According to DFT-HSE06, an indium–nitrogen defect pair (In_Hf–N_O) in monoclinic HfO2 (lowest-energy configuration for each charge state) (remark: not checked against measurements) has a relaxation volume (charge +4, Fermi level at the valence band top) of 13.7 Å³, a relaxation volume (charge +4, Fermi level at the conduction band bottom) of 14.0 Å³, a slope of the formation energy with tensile biaxial strain in the (001) plane (charge +4, Fermi level at the valence band top) of -94 meV/% and a slope of the formation energy with tensile strain under uniaxial stress along [100] (charge +4, Fermi level at the valence band top) of -9 meV/%. At the DD-PBE0 on HSE06 geometries level, a palladium-for-silicon substitution (Pd_Si) in 4H-SiC (space group P63mc) (4H polytype, charge +1, spin 1/2, on the hexagonal site of Si, about C3v symmetry, nucleus: C with 3 Si at 1.88 to 1.90 Å and 1 Pd at 2.02 Å, 3.38 Å from the atom with the most spin, mean of 3 alike) shows an isotropic ¹³C hyperfine coupling a of 2.93 MHz, an axial ¹³C hyperfine coupling b (A∥ = a + 2b) of 5.56 MHz and a net spin on the atom (in its Voronoi cell) of 0.051 electrons. According to HSE06 ΔSCF on r²SCAN geometries, an aluminum–oxygen defect pair (Al_B–O_N) in h-BN (at the measured lattice, charge -1, atom: B with 2 N at 1.42 to 1.44 Å and 1 O at 1.43 Å, 1.4 Å from the defect) (remark: such values missed their lab check, which had only other elements) has a core-level B 1s binding-energy shift (relative to the perfect crystal) of 0.57 eV. According to r²SCAN+rVV10, the reaction O-H* + AsCl3 → O-AsCl2* + HCl (first ligand exchange) on α-cristobalite SiO2(101) surface with 4.9 single silanol groups/nm² (cell area 1.63 nm²) has a zero-point correction to the activation barrier (from the adsorbed state) of 0.01 eV, a zero-point correction to the transition-state energy (relative to the separated reactants) of 0.02 eV, a zero-point correction to the adsorption energy before reaction of 0.01 eV and a zero-point correction to the reaction energy (from the separated reactants to the separated products) of -0.11 eV. At the optB88-vdW on rev-vdW-DF2 geometries level, an ordered monolayer of the amine C8H19N (R-NH2 → RNH2*, R = octyl) on unmodified nickel (111) (remark: this kind of calculation missed its lab check; at one density or more, not every molecule is bonded to the surface) shows a packing density with the lowest energy per molecule (out of 3.85, 4.81 and 5.5) of 3.85 molecules/nm². At the DFT-HSE06 level, a phosphorus–gallium defect pair (P_N–Ga_i) in α-GaN (lowest-energy configuration for each charge state) (remark: not checked against measurements) shows a relaxation volume (charge +3, Fermi level at the valence band top) of 28.8 Å³, a relaxation volume (charge +3, Fermi level at the conduction band bottom) of 47.1 Å³, a slope of the formation energy with tensile biaxial strain in the (001) plane (charge +3, Fermi level at the valence band top) of -605 meV/%, a slope of the formation energy with tensile strain under uniaxial stress along [100] (charge +3, Fermi level at the valence band top, minimum over orientations) of -218 meV/% and a slope of the formation energy with tensile strain under uniaxial stress along [100] (charge +3, Fermi level at the valence band top, maximum over orientations) of -199 meV/%. At the r²SCAN-D4/SMD//B3LYP-D4 with no outer waters level, [Ce(C2H4O2)(OH)(H2O)7]3+ + C2H3O2- = [Ce(C2H3O2)2(H2O)6]2+ + 2 H2O (aqueous) (ligand, in any protonation state: acetate) (remark: the same calculation in ωB97M-V/SMD missed its lab check; the method's mean absolute error on like measurements is 10.1 log units) shows a log10 of the binding constant at 25 °C of 16.6. At the r²SCAN-D4/SMD//B3LYP-D4 level, Si–N bond cleavage by H3PO4 together with H3O⁺ in the silicon nitride cluster model Si(NHSiH3)2(OH)-NHSiH3 in aqueous solution (microsolvated by 3 additional H2O, c(preassociated etchant) = 1 mol/L, competing associative path, not the lowest path found) (remark: this method missed its lab check; ωB97M-V's Si-N barriers are far below those from measured etch rates) shows a Gibbs energy barrier at 25 °C (largest rise from the reactants or any minimum reached first) of 48.2 kJ/mol.